Calculated properties

[HSE06] ZrNb3C3 in R3m, #160: computed bandgap energy = 0.00 eV
[PET-MAD-S 1.6 (machine-learned potential)] PbSn2ZnS4 in Cm, #8, -1.5% (100) biaxial strain: volume per atom = 25.4 Å3/atom
[PBEsol] MgFe2O3 in Immm, #71: formation energy = -1.49 eV per atom
[SevenNet-l3i5 (machine-learned potential)] Sc3HfSb2C2 in P3m1, #156: volume per atom = 18.1 Å3/atom
[HSE06] CoAg5 in P4/mmm, #123: total magnetic moment per atom = 0.38 μB per atom
[PBEsol on HSE06 bands + spin-orbit coupling] Mg2ZnP2 in P3m1: μ_n (directional avg., T = 300 K) = 189.9 cm²/Vs, μ_e in the basal plane at 300 K = 191.1 cm²/Vs, c-axis component of the electron mobility tensor at 300 K = 187.4 cm²/Vs, μ_p at 300 K (isotropic average) = 69.63 cm²/Vs, μ_h (⊥ c, 300 K) = 32.09 cm²/Vs, hole mobility along the c axis at 300 K = 144.7 cm²/Vs
[PET-MAD-S 1.6 (machine-learned potential)] SrCa3Cu2 in P4mm: elastic stiffness c44 = 13.11 GPa, Poisson's ratio (Voigt–Reuss–Hill average) = 0.246, polycrystalline P-wave velocity = 3.970 km/s, polycrystalline transverse sound velocity = 2.304 km/s, Debye temperature from elastic constants = 245.2 K
[r2SCAN] ZrSiC2 in P3m1, #156, +1.2% (0001) biaxial strain: ΔE vs. the undeformed cell = 2.776 meV atom⁻¹, ⟨σ_∥⟩ (tension positive) = 2.762 GPa